formula; method; remark; ΔE for 2 monomers → dimer, per dimer [eV]
gaseous GaF(NMe2)2; HSE06-D3(BJ)//r2SCAN+rVV10; only r2SCAN+rVV10 has a lab check's verdict; -2.13